DFT results

- Sr2Au3Ga [Pmm2]: PBEsol electronic density of states near the Fermi level (within about 0.4 eV) 0.517 states/eV per atom, polycrystalline shear modulus in the Voigt-Reuss-Hill approximation 18.56 GPa, polycrystalline Young's modulus (Hill) 50.09 GPa, Hill-averaged Poisson ratio 0.349, polycrystalline longitudinal elastic wave velocity vl 2.906 km/s, speed of sound (shear waves, polycrystal) 1.398 km/s
- Be2Hf [P6/mmm], arsenic on the beryllium site, on 1 of 24 sublattice sites: MS-B86bl electronic density of states near the Fermi level (within about 0.4 eV) 0.488 states/eV per atom
- Mg3Ir2Ag [P4/mmm], (110) surface, 9.0 Å film: PBEsol E_surf 1.56 J m-2
- CaSb (11-20) surface [R3m], t_film = 7.2 Å: PBEsol work function φ 3.72 eV
- Ba2Sn3S8 [C2/m], Se substituting for S (site 2 of 3), 1 in 16: HSE06 (remark: doubtful: it includes the strain energy of another functional's geometry) substitution energy 0.07 eV
- MgPtAl [Pnma], neutral vacant magnesium site, 24-atom host supercell: r2SCAN+rVV10 electronic density of states near the Fermi level (within about 0.4 eV) 0.346 states/eV per atom
- CaTlSbCl6 (11-20) surface [P312], t_film = 14.0 Å: r2SCAN E_surf 0.19 J m-2
- PtPd5GeSi2 [Amm2], (010) surface, 22.3 Å film: PBEsol electronic density of states near the Fermi level (within about 0.2 eV) 0.215 states/eV per atom
- tetragonal YC2 [I4/mmm], Se substituting for C, 1 in 16: optB88-vdW electronic density of states near the Fermi level (within about 0.4 eV) 0.254 states/eV per atom
- Ga2B5N6As [Cm], cadmium on the gallium site (3-fold site), on 1 of 6 sublattice sites: BEEF-vdW (remark: doubtful) substitution energy 2.50 eV
- BeZnS2 [Cm]: BEEF-vdW (remark: doubtful) CBM effective mass 0.43 m₀
- Ti4Ni3PtGe4 [P-43m]: HSE06 volume per atom 15.4 A^3/atom
- iron disilicide (001) surface [P4/mmm], t_film = 10.2 Å: optB88-vdW (remark: doubtful: it includes the strain energy of another functional's geometry) E_surf 2.13 J m-2
- NiRu7 [P-6m2]: r2SCAN ρ_calc 12.02 g/cm³, average nearest-neighbor distance ⟨dNN⟩ 2.610 Å, unit-cell edge length a 5.374 Å, c-axis length 4.234 Å, mean interatomic distance between ruthenium and its 12 nearest neighbouring atoms 2.658 Å, mean interatomic distance between nickel and its 12 nearest neighbouring atoms 2.640 Å
- ScAgAs2, (101) film, ca. 11 Å thick, in the ordered crystal's own setting, outermost Ag sites occupied by Pd: PBEsol work function φ 3.80 eV
- Sn4Cd5PbSe2Te8 [Amm2]: r2SCAN calculated bandgap 0.00 eV
- NiAs-type PtSn [P63/mmc], Y substituting for Pt, 1 in 16: r2SCAN unit-cell edge length a 4.164 Å, c-axis length 5.567 Å, mean dopant–neighbour distance over the 8 closest atoms 2.948 Å, relative change in volume per atom 2.982 %
- Ba3Ti2InO9 [P-3m1], neutral vacant barium site (site 1 of 2), 30-site supercell, all Δμ = 0 relative to the elemental phases: r2SCAN E_form 9.50 eV
- PbTe [P63/mmc], (11-20) surface, 13.5 Å film: LDA electron affinity 3.99 eV; vs measured: PbTe (Fm-3m): electron affinity 4.6 eV
- Ni3Ge4 (001) surface [C2/m], t_film = 9.3 Å: PBEsol E_surf 1.37 J m-2
- Sc2MnPt9 [P4/mmm], neutral manganese-on-platinum antisite (site 1 of 4), 24-atom host supercell: r2SCAN electronic density of states near the Fermi level (within about 0.4 eV) 0.610 states/eV per atom, spin polarization ratio near the Fermi energy 17.81 %, net μ_spin per cell 12.96 μB, largest local spin magnetic moment μ_spin 4.195 μB
- SrMg2Bi2 (100) surface [C2/m], t_film = 9.8 Å: PBEsol (remark: doubtful) work function φ 3.91 eV
- La2TaNbO8 [P2], phosphorus on the oxygen site (site 1 of 4), x_P = 12.5%: rSCAN net μ_spin per cell 1 μB, largest local spin magnetic moment μ_spin 0.380 μB
- Na2PtS2 [Immm]: PET-OMat-S+D3(BJ) (machine-learned potential) polycrystalline shear modulus in the Voigt-Reuss-Hill approximation 13.86 GPa, polycrystalline Young's modulus (Hill) 38.09 GPa, Hill-averaged Poisson ratio 0.374, polycrystalline longitudinal elastic wave velocity vl 3.603 km/s, speed of sound (shear waves, polycrystal) 1.617 km/s, Debye temperature derived from elastic moduli 203.1 K
- CoCu2 (110) surface [P2/m], t_film = 8.5 Å: HSE06 calculated bandgap 0.00 eV
- WSiC2 [R3m]: PBEsol volume per atom 11.5 A^3/atom
- CsNpCuS3 [Cmcm]: HSE06 magnetic moment per atom 0.50 Bohr magnetons per atom
- ZrTi2N4 [Cmcm], carbon on the nitrogen site (next to 2 Ti and 2 Zr), on 1 of 24 sublattice sites: vdW-DF3-opt1 electronic density of states near the Fermi level (within about 0.4 eV) 0.161 states/eV per atom
- Cu2SnP2 (10-11) surface [P-3m1], t_film = 5.9 Å: LDA electronic density of states near the Fermi level (within about 0.2 eV) 0.535 states/eV per atom
- YScN2 [I41/amd]: r2SCAN+D3(BJ)-ATM ΔEf -2.08 eV/atom
- In3Al2P4Sb [R3m]: r2SCAN ΔEf -0.39 eV/atom
- Pd7SiAl8 [I4/mmm], dopants close together: r2SCAN (remark: doubtful) energy change ΔE on forming the pair from isolated defects 0.449 eV